DFT results

When a surface Y atom (bonded to 5 O, and to Cl of the adsorbate; 1.1 Å below the adsorbate-free surface's top heavy atom; Y-O 2.17 to 2.55 Å, Y-adsorbate Cl 2.91 Å) beside reacted HfCl4 (split into Cl3Hf (on O and Y) and Cl (on Y)) on bare bixbyite Y2O3(111) (coverage 0.52 per nm²) is calculated with HSE06 ΔSCF on r²SCAN+rVV10 geometries (remark: its lab check passed, but had no case like this; other products may be lower; less sure for a transition metal in a compound), the core-level Y 3d5/2 binding-energy shift (relative to the substrate's own line) is 0.76 eV.

When an N atom (bonded to 2 C and Ta; N-C 1.46 Å, N-Ta 2.04 Å; one of 3 alike) of intact adsorbed Ta(NMe2)5 on Si-terminated bare CoSi2(111) surface (outermost trilayer Si-Co-Si) (θ = 0.91 nm⁻²) is calculated with r²SCAN ΔSCF on r²SCAN+rVV10 geometries (remark: not checked against measurements; at best metastable, as a reacted form is lower; the hole is probably overscreened in this small cell), the core-level N 1s binding-energy shift (relative to N bonded to 2 C and Ta in gaseous Ta(NMe2)5, a mean over 5 such atoms, after adding the adsorbate-free surface's work function) is 0.56 eV and the final-state (screening) part of the N 1s shift (relative to N bonded to 2 C and Ta in gaseous Ta(NMe2)5, a mean over 5 such atoms, after adding the adsorbate-free surface's work function) is -1.63 eV.

We ran RPBE//r²SCAN+rVV10 on the reaction CoCp2 → Co(C5H5)* + C5H5* (dissociative adsorption) on bare Co(0001) (0.84 nm² cell) (remark: r2SCAN+rVV10 missed its lab check on barriers; a barrierless path may exist; a higher saddle may lie on the way; the saddle covers only part of the step) and found that its activation barrier (from the adsorbed state) is 0.29 eV, its transition-state energy (relative to the separated reactants) is 1.06 eV, its reverse barrier is 1.34 eV and its overall barrier (largest rise from any state to a later one) is 1.06 eV.

When N on O's site with added H near the interface of amorphous Al2O3 on ZnO(11-20) (2.3 Å into the ZnO from interface 1) is calculated with HSE06 (remark: one site in one model; the passivant doesn't stay bonded at the defect; an unsure charge correction; not checked against measurements), the binding energy (positive if bound) relative to a free H atom (Fermi level at the VBM of ZnO) is 3.86 eV.